Compound, Space group, System, Method, Remark, Highest-frequency Γ mode without LO–TO splitting [cm⁻¹]
ordered CsAgSe0.5Te0.5, P4mm, -, DFT (r2SCAN), without LO-TO splitting, 115
Ge2Sn5Si, Cmm2, "+3% biaxial strain in the (001) plane, other dimensions held", DFT (r2SCAN), without LO-TO splitting, 316
Rb2PdSe2 (rubidium palladium selenide), Immm, -, DFT (PBEsol), without LO-TO splitting, 234
HfNiZn2 intermetallic, F-43m, -, DFT (r2SCAN), without LO-TO splitting, 209
LuCo2Ge2 (lutetium cobalt germanide), I4/mmm, -1.5% uniaxial strain along [001], HISS, without LO-TO splitting, 339
BaSiN2, I-42d, -, WC, without LO-TO splitting, 947
Ga5P2As3, I-4m2, -, DFT (PBEsol), without LO-TO splitting, 356
TiNH, F-43m, +1.5% shear strain between [001] and [110], DFT (PBEsol), without LO-TO splitting, 1187
MoSi (molybdenum silicide), P213, -, DFT (r2SCAN), without LO-TO splitting, 436
Zn2Cd4SeTe5, P3m1, -, DFT (r2SCAN), without LO-TO splitting, 215
Hf2N2Se, Immm, -, PET-OMat-S (machine-learned potential), without LO-TO splitting, 653
Ca2VAsO7, Cm, +0.5% uniaxial strain along [100], DFT (r2SCAN), without LO-TO splitting, 934